DFT results

formula  symmetry  method  result
EuBi2S4  Pnma, #62  r2SCAN  field gradient Vzz (Eu) -3.45 ×10²¹ V/m²; field gradient's asymmetry (Eu) 0.56; quadrupole coupling size (Eu) 75.2 MHz; highest NQR line (Eu) 21.4 MHz
LaMg2PtGa  I4mm  r2SCAN  field gradient Vzz (La) 10.8 ×10²¹ V/m²; field gradient's asymmetry (La) 0.00; quadrupole coupling size (La) 54.0 MHz; highest NQR line (La) 11.6 MHz; field gradient Vzz (Mg) 0.88 ×10²¹ V/m²; field gradient's asymmetry (Mg) 0.63
(N2H6)(BF4)2  P-1, #2  r²SCAN+rVV10  field gradient Vzz (B) -0.22 ×10²¹ V/m²; field gradient's asymmetry (B) 0.94; quadrupole coupling size (B) 0.215 MHz; highest NQR line (B) 0.122 MHz; field gradient Vzz (N) 8.32 ×10²¹ V/m²; field gradient's asymmetry (N) 0.05
AgAu6Ga2  Amm2, #38  r2SCAN  field gradient Vzz (Ag) -4.58 ×10²¹ V/m²; field gradient's asymmetry (Ag) 0.28; field gradient Vzz (Ga) 2.84 ×10²¹ V/m²; field gradient's asymmetry (Ga) 0.84; quadrupole coupling size (Ga) 11.7 MHz; highest NQR line (Ga) 6.51 MHz